{"formula": "InTaSb2O", "sg": "C2/m", "case": "at 12 GPa", "xc": "GGA-PBEsol", "remark": "doubtful", "density of states within about 0.2 eV of the Fermi level [states/eV per atom]": 0.104}